DFT results

Pd₂Au₂MoTe₅ (space group P1̄, triclinic) by r2SCAN+rVV10 -> volumetric mass density 9.49 g/cc, formation energy with respect to competing phases 79 meV per atom, cohesive energy (E_coh) 3.70 eV atom⁻¹, Fermi-level density of states 0.42 per eV per atom
Y₂CoSnO₆ (space group P31m, trigonal) by r2SCAN+U+rVV10 -> volumetric mass density 5.61 g/cc, formation energy with respect to competing phases 158 meV per atom, Fermi-level density of states 0.09 per eV per atom
Ti₄Te₅ (space group P2₁/m, monoclinic) by r2SCAN+rVV10 -> volumetric mass density 6.34 g/cc, formation energy with respect to competing phases 10 meV per atom, cohesive energy (E_coh) 4.43 eV atom⁻¹, Fermi-level density of states 0.45 per eV per atom
TiV₅Ga₂ (space group P4̄m2, tetragonal) by PBEsol -> volumetric mass density 6.77 g/cc, formation energy with respect to competing phases 52 meV per atom, Fermi-level density of states 1.84 per eV per atom